Computed values

GeSb₂Se₄, Ge_Sb× defect (site 2 of 2) in a sheet, periodic cell with 28 atoms / HSE (remark: doubtful) / work function 5.43 eV
hexagonal close-packed Al / LDA / density of states within about 0.2 eV of the Fermi level 0.411 states/eV per atom / mean Fermi velocity 15.22 10⁵ m/s
Al₄Zr₂C₅ (R-3m, #166) / WC / density of states within about 0.4 eV of the Fermi level 0.172 states/eV per atom
Cd6SSe3Te2 (P3m1), neutral Se-on-Cd antisite (site 1 of 6), 36-atom cell / HSE / calculated widest gap near the Fermi level 0.971 eV / calculated gap between filled and empty levels 0.971 eV
MnCoP (P-62m) / GGA-PBEsol / formation energy -0.69 eV per atom
brookite (TiO₂), (010) facet, 4.6 Å thick film / optB88-vdW / ionization potential 8.17 eV [experiment: TiO2 (phase not stated): ionisation energy 7.3 eV]
LiAgCl₂ (R3m, #160), (11-20) facet, 6.0 Å thick film / GGA-PBEsol / surface energy 0.15 J/m²
Sn₂PtS₃Se₃ (Cm, #8), nanosheet, 2-layer-thick film / rVV10 (remark: doubtful) / ionization potential 5.79 eV